First-principles data

Formula; Space group; Theory; Result
AlB4Mo; No. 191; OFR2; density of electronic states g(E) within roughly 0.2 eV on either side of the Fermi level 0.388 states/eV per atom
CsBe4P3; P4/mmm; GGA-PBEsol; cell volume per atom 16.6 Å^3/atom
PtAu2Cu; Cmmm; MS2; cell volume per atom 15.1 Å^3/atom
BeMg3S2Se2; No. 160; PET-OMAD-S (machine-learned potential); B0 56 GPa